bare Si(100), with buckled dimers (p(2×2)), surface Si atom (bonded to 3 Si, and to Si of the adsorbate; 0.3 Å below the adsorbate-free surface's top heavy atom) beside reacted SiMeCl3 (split into CH3Cl2Si (on Si) and Cl (on Si)), coverage 0.85 per nm² by r2SCAN ΔSCF on r2SCAN+rVV10 geometries (remark: its lab check passed, but had no case like this; other products may be lower) => Si 2p3/2 XPS binding energy referred to the vacuum level of the surface before adsorption and calibrated to a single measured peak 104.41 eV, Si 2p3/2 core-level shift with respect to the substrate line 0.16 eV, initial-state term of ΔE_B(Si 2p3/2) relative to the substrate line 0.06 eV, final-state (screening) contribution to the Si 2p3/2 binding energy shift from the substrate line 0.10 eV
amorphous Si3N4 with NH2 and NH surface densities of 4.3 and 4.3 nm⁻², respectively, surface Si atom (bonded to 3 N, and to F of the adsorbate; 1.9 Å below the adsorbate-free surface's top heavy atom) beside reacted XeF2 (split into Xe (with no bond to the surface) and 2 × F (on Si)), coverage 0.86 per nm² by PBEsol ΔSCF on r2SCAN+rVV10 geometries (remark: its lab check passed, but had no case like this; one small patch, and a learned potential made the glass; the surface is metastable, as it has a lower form; other products may be lower) => Si 2p3/2 XPS binding energy referred to the vacuum level of the surface before adsorption and calibrated to a single measured peak 106.14 eV, Si 2p3/2 core-level shift with respect to the substrate line 1.03 eV
clean Si-Co-Si trilayer-terminated CoSi2(111), surface Si atom (bonded to 3 Co and Si, and to Co of the adsorbate; 0.1 Å above the adsorbate-free surface's top heavy atom) beside reacted Co(CO)3(NO) (split into C2CoNO3 (on Co and Si) and CO (on Co)), coverage 0.91 per nm² by PBEsol ΔSCF on r2SCAN+rVV10 geometries (remark: its lab check passed, but had no case like this; other products may be lower) => Si 2p3/2 BE (vs. E_F, one-point calibration to experiment) 99.32 eV, Si 2p3/2 core-level shift with respect to the substrate line -0.25 eV
bare NiSi(010), in the setting Pnma, whose b is the shortest axis, Si atom (bonded to 4 Br) of intact adsorbed SiBr4, coverage 0.89 per nm² by PBEsol ΔSCF on r2SCAN+rVV10 geometries (remark: its lab check passed, but had no case like this; the thin slab distorts; the surface is metastable, as it has a lower form; at best metastable, as a reacted form is lower) => Si 2p3/2 BE (vs. E_F, one-point calibration to experiment) 102.53 eV, Si 2p3/2 core-level shift with respect to the substrate line 2.77 eV